Computed values

| Formula | Space group | System | Functional | Density of states within about 0.4 eV of the Fermi level [states/eV per atom] |
|---|---|---|---|---|
| Zr3Co2PdAl3 | P31m | neutral Al vacancy, 27-atom cell | HSE06 | 0.447 |